Simulation summary

SrIn2Se4 (space group Cccm) / hybrid DFT (HSE06) / calculated Eg: 2.6 eV
monoclinic Cr1 Hf1 Te4 (space group P2/m) / hybrid DFT (HSE06) / calculated Eg: 0.0 eV
thenardite (disodium sulfate) (space group Fddd) / hybrid DFT (HSE06) / calculated Eg: 7.1 eV
TlGdMo2O8 (space group P-3m1) / hybrid DFT (HSE06) / calculated Eg: 5.0 eV
tetragonal ordered Mg0.25Cd0.5Zn0.25Se (space group I-4) / hybrid DFT (HSE06) / calculated Eg: 2.2 eV
cubic Ba2 O6 Pu1 Tc1 (space group Fm-3m) / hybrid DFT (HSE06) / calculated Eg: 2.7 eV
Cd3UO6 (space group R-3) / hybrid DFT (HSE06) / calculated Eg: 3.6 eV
rhombohedral Np1 O7 Rb12 (space group R-3) / hybrid DFT (HSE06) / calculated Eg: 0.0 eV
trigonal Ho2 O2 Se1 (space group P-3m1) / GW (G0W0 from r2SCAN) (remark: 4f levels left out) / calculated Eg: 3.8 eV
Ba4SnTeBr2 (space group P2/m) / hybrid DFT (HSE06) / calculated Eg: 0.0 eV
orthorhombic Cd1 Na1 P1 (space group Pnma) / hybrid DFT (HSE06) / calculated Eg: 0.9 eV
orthorhombic Cu1 Pu2 Rb1 Se4 (space group Cmcm) / hybrid DFT (HSE06) / calculated Eg: 1.4 eV
NaSnF5 (space group C2/c) / DFT (r2SCAN) / calculated Eg: 5.5 eV
trigonal Ag1 Al2 Br8 Cs1 (space group P-3) / hybrid DFT (HSE06) / calculated Eg: 4.5 eV
orthorhombic Mg1 Sr2 Te3 (space group Pnma) / hybrid DFT (HSE06) / calculated Eg: 2.4 eV
KCdP (space group P4/nmm) / hybrid DFT (HSE06) / calculated Eg: 1.3 eV